Rb₃Ir₂H₉ (P6₃/mmc) by r2SCAN → average net Bader charge per Rb atom 0.83 e, average net Bader charge per Ir atom 0.13 e, average net Bader charge per H atom -0.31 e
AgCd2AlTe4 (I-42m) by r2SCAN+rVV10 → average net Bader charge per Ag atom 0.16 e, average net Bader charge per Cd atom 0.60 e, average net Bader charge per Al atom 2.00 e, average net Bader charge per Te atom -0.84 e